LAK on r2SCAN geometries run on amorphous InGaZnO4 (a-InGaZnO4), O atom (bonded to 1 In, 2 Ga and 1 Zn; 3.80 Å from the defect) at interstitial H (charge +1; as a hydroxyl; nearest metals Zn at 2.2 Å, In at 2.5 Å, In at 2.6 Å, Ga at 2.6 Å and In at 2.7 Å) (remark: such values missed their lab check; a learned potential made the glass) finished: quadrupole coupling C_Q of ¹⁷O = 3.57 MHz
r2SCAN run on iridium (Ir) (Fm-3m), shear displacement of 1/6[11-2] across the (111) slip plane, under 3% tensile strain along the plane's normal, counting the work against that constant stress finished: slip vector length = 1.570 Å